Computed values

With r2SCAN+rVV10, we obtain for the band of the bend of OH bonded to Si (mixed with the antisymmetric N-C stretch of CH3 bonded to N; rock of CH3 bonded to N; the higher in wavenumber of 2 such; 2 modes per cell) at the reacting site before the step O-H* + O-Hf(C5H5)(NMe2)2* → (O)2Hf(C5H5)(NMe2)* + HNMe2 (earlier: HfCp(NMe2)3 binds at O-H and loses NMe2 as HNMe2) on a-SiO2 with 4.1 surface OH sites per nm² (cell area 1.5 nm²) (remark: one small patch, and a learned potential made the glass) a share of the named motion in the band of 48 %.